| compound | space group | system | functional | remark | result |
|---|---|---|---|---|---|
| the reaction Sc(N(CH3)2)3* → Sc(CH3NCH2)(N(CH3)2)2* + H* on Al/Sc-terminated Al3Sc(111) precovered with 3.4 N(CH3)2 per nm² | - | 2.03 nm² cell | harmonic transition-state theory on rev-vdW-DF2 | this method missed its lab check on clean surfaces' barriers; the surface itself rearranges; the layer rearranges into a higher form than its reference, and a lower one may exist; may be too fast, as any rise to the separated fragments isn't counted | log10 γ (reaction probability per gas-phase collision with the surface, no blocking by the layer, 300 °C) -4.0 |
| the gas-phase dissociative ionization e⁻ + MoO2(NH2)(iPr-amd) → MoO(NH2)(iPr-amd) + O⁺ + 2 e⁻ | - | iPr-amd: N,N'-diisopropylacetamidinato | B2GP-PLYP-D3(BJ)//ωB97X-D3(BJ) | not checked against measurements | thermodynamic threshold energy at 0 K 19.72 eV |
| Ta4N3 | I4/mmm, tetragonal | one F atom captured by the N monovacancy, the lowest of the inequivalent N sites, F next to 5 Ta and 4 N | r²SCAN | - | F vibrational energy ħω (lowest of three modes, frozen host lattice) 35 meV; F LVM energy (middle of 3 modes, fixed host) 35 meV; highest vibrational mode energy ħω of F (host atoms fixed) 63 meV |
| TiTaN2 | I4_1/amd, tetragonal | diffusion of the Bi_N-V_N complex, an ordered alloy | r²SCAN | - | Bader charge on Bi at the saddle point -0.82 e; magnetic moment of Bi at the transition state 0 μ_B; defect relaxation volume in the saddle-point configuration 28.7 Å^3; closest Bi-Ti contact in the saddle-point configuration 2.45 angstrom; closest Bi-Ta contact in the saddle-point configuration 2.53 angstrom; closest Bi-N contact in the saddle-point configuration 2.57 angstrom |
| reactant adduct in the vapor-phase ligand-exchange step Zr(C2H5)F3 + Zn(C2H5)2 → Zr(C2H5)2F2 + Zn(C2H5)F | - | singlet | ωB97X-D3(BJ) | - | S − ΣS(free reactants) at 298 K, 1 bar -182.7 J/(mol K); sum of Hirshfeld charges on the atoms of the first reactant -0.13 e |
| interstitial O near the interface of amorphous Al2O3 on β-Ga2O3(-201) | - | 0.7 Å into the β-Ga2O3 from interface 1, bonded to 1 Al + 1 Ga + 1 O at charge +1, bonded to 3 Al at charge -2 | HSE | one site in one model; a metastable level; the defect moves or rebonds away from this site; its depth differs with its charge; this method missed its lab check; includes rebonding | configuration-coordinate difference ΔQ between the 0 and -1 charge states 18.0 amu^½ Å |
| MgO | Fm-3m | interstitial Au, in the lowest form on its migration path | HSE | not checked against measurements | trace of the relaxation volume tensor for q = +1, E_F at the VBM 34.8 Å^3; Ω_rel for q = +1 with E_F at the conduction-band minimum 45.2 Å^3 |
| β-Ga2O3 | C2/m, monoclinic | pair made of a nitrogen dopant on an oxygen site and a gallium vacancy (N_O–V_Ga), on the Ga site with 4 O neighbours at a mean 1.84 Å and the O site with 3 Ga neighbours at a mean 1.87 Å, net spin 2 μB at charge 0 and 1 μB at charge -1 | HISS + one-dimensional multiphonon theory with HSE06 coupling | one charge is never the lowest (negative U); the host also self-traps holes; from an extrapolated curve; other routes probably dominate; such values missed their lab check badly, and real capture can be far faster | σ_p (direct multiphonon, 300 K, q = -1) 2.8e-20 cm² |
| O interstitial in amorphous In-Ga-Zn-O (In:Ga:Zn = 4:2:3) | - | at a site where it rests at charge 0 as a peroxide ion, with O bonded to In at 2.14 Å, In at 2.25 Å, In at 2.34 Å, and O bonded to In at 2.15 Å | r²SCAN | a learned potential made the glass; not checked against measurements, and a related check on crystals missed; a single hole may be bound too weakly; one site in one model; includes a lasting rearrangement of the glass | double acceptor level (-/2-) below E_c 0.64 eV; double acceptor level (-/2-) above E_v 0.48 eV |
| cubic Y2O3 | - | pair made of a calcium dopant on an yttrium site and a hafnium dopant on an yttrium site (Ca_Y–Hf_Y), charge -1, spin 1/2, on the Y site with 6 O at a mean 2.28 Å and the Y site with 6 O at a mean 2.28 Å, about C1 symmetry, nucleus: Y with 6 O at 2.24 to 2.38 Å, 3.79 Å from the atom with the most spin | DD-PBE0 on HSE06 geometries | - | net unpaired spin inside the atomic Voronoi polyhedron 0.129 electrons |
| Hf | P6_3/mmc, hexagonal | chromium diffusion via vacancies, on Hf's site, paired with a vacancy of Hf | RPBE on r2SCAN geometries | the same calculation in r2SCAN missed its lab check on differences between solutes | intrinsic diffusion activation energy (equilibrium vacancies) 3.01 eV; diffusion activation energy at constant vacancy concentration 0.77 eV |
| complex of one nitrogen vacancy and 2 fluorine atoms near the interface of Si2N2O on Si(001) | - | 0.2 Å into the Si from interface 1 | HISS | one site in one model; the defect moves or rebonds away from this site; not checked against measurements | binding energy of 2 F relative to free atoms (positive = bound), in charge state +1 before and after 10.99 eV; dissociation energy into 2 free F atoms, Fermi level at the VBM of Si 11.46 eV; dissociation energy into 2 free F atoms, Fermi level at midgap of Si 10.99 eV |